DFT results

## tetragonal Fe₅Ir intermetallic in No. 123
PET-OMat-S (machine-learned potential) results
isotropic shear modulus μ (Hill approximation): 84.64 GPa
isotropic Young's modulus in the Voigt–Reuss–Hill (VRH) scheme: 213.8 GPa
C11: 227.2 GPa
C12: 95.32 GPa
C13: 119.6 GPa
C33: 230.1 GPa